formula & space group & system & method & remark & result \\
\hline
AlIn$_{3}$ & Cmmm & - & LDA (VWN) & doubtful & avg. Fermi velocity v$_{F}$ 11.94 10⁵ m/s \\
A15 IrMo$_{3}$ & - & - & HSEsol & - & DOS near E$_{F}$ (about ±0.2 eV) 0.802 states/eV per atom \\
Al$_{5}$As$_{5}$GaSb & P3m1 & - & r²SCAN & without LO-TO splitting & ω$_{max}$(Γ) 388 cm^-1 \\
AuMgSe$_{4}$Zn$_{2}$ & I-42m & - & HSE & without LO-TO splitting & ω$_{max}$(Γ) 277 cm^-1 \\
MgPdCuGa & F-43m & - & HSE & - & V/N 15 Å³/atom \\
Ca3YLu2Ir6 & Cmmm & - & r2SCAN+rVV10 & - & V/N 19 Å³/atom \\
MgTiF$_{6}$ (magnesium hexafluorotitanate) & Fm-3m & - & GGA-PBEsol & - & ε(0) 6 \\
AuIn$_{2}$O$_{6}$Sc & P-1 & - & r²SCAN & - & lattice parameter a 3.306 Å; b 5.368 Å; unit-cell edge length c 6.960 Å; theoretical density 7.783 g cm⁻³; mean distance to the closest neighbouring atom 2.061 Å \\
Ga$_{2}$ScZr$_{3}$ & P-4m2 & - & r²SCAN & - & formation enthalpy -0.5 eV per atom \\
AgLi$_{2}$Zn & P4/mmm & at 6 GPa & GGA-PBEsol & - & calculated E$_{gap}$ 0.0 eV \\
AgCdLaSb$_{2}$ & P3m1 & at 4 GPa & HSE & - & calculated smallest direct gap 1.120 eV \\
GaAl3As4 & P-43m & +3% biaxial strain in the (001) plane & GGA-PBEsol & without LO-TO splitting & ω$_{max}$(Γ) 363 cm^-1 \\